Simulation summary

HSE06-D3(BJ)//r2SCAN+rVV10 predicts that the reaction Al(NMe3)* + NMe3(g) → Al(NMe3)2* at a top Al atom (originally bonded to 6 F) on α-AlF3(01-12) at its sixfold-coordinated site (1.92 nm² cell) (remark: not checked against measurements; a state may be metastable) has a reaction energy of the ligand's uptake of 0.31 eV.
HSE06-D3(BJ)//r2SCAN+rVV10 predicts that the reaction Ga(PMe3)* + PMe3(g) → Ga(PMe3)2* at the added Ga atom (originally bonded to 6 F) on (01-12) surface of GaF3 with one extra GaF3 unit (2.01 nm² cell) (remark: not checked against measurements; a state may be metastable) has a reaction energy of the ligand's uptake of -1.56 eV.
r2SCAN+rVV10 gives the reaction Hf(CH3)2* + F* + Al(CH3)3(g) → Hf(CH3)3* + AlF(CH3)2(g) at a top Hf atom (originally bonded to 6 F) on HfF4(-111) (1.78 nm² cell) (remark: not checked against measurements) a reaction energy of the ligand's uptake of 0.91 eV.
rev-vdW-DF2//r2SCAN+rVV10 predicts that the reaction Al(NH2)* + F* + NH3(g) → Al(NH2)2* + HF(g) at a top Al atom (originally bonded to 3 O and 3 F) on fluorinated α-Al2O3(0001) with 15.3×10¹⁴ F/cm² (1.37 nm² cell) (remark: not checked against measurements; a state may be metastable) has a reaction energy of the ligand's uptake of 0.88 eV.
HSE06-D3(BJ)//r2SCAN+rVV10 gives the reaction ZrH* + F* + SiH4(g) → ZrH2* + SiH3F(g) at a top Zr atom (originally bonded to 6 F; already out on the surface, 6.4 Å from its lattice site) on fluorinated (-111)-oriented slab of monoclinic ZrO2 with 18.0 × 10¹⁴ fluorine atoms per cm² (in a rebuilt form of the surface, 1.33 nm² cell) (remark: not checked against measurements; includes a rearrangement of the surface; the surface has many rebuilt forms, and lower ones may exist; the surface is metastable, as it has a lower form) a reaction energy of the ligand's uptake of 0.60 eV.